Computed values

crystal & space group & system & theory & remark & formation energy with the Fermi level at midgap [eV] \\
\hline
O$_{20}$Sn$_7$Ti$_3$ & Cmmm & aluminum on the titanium site (AlTi), site 2a at 0 0 0, in the growth that favours it most & r2SCAN with HSE06 band edges & further charges may be stable & 0.59 \\
rutile TiO2 & P42/mnm & C on Ti's site, in the growth that favours it most & r2SCAN with HSE06 band edges & - & 1.31 \\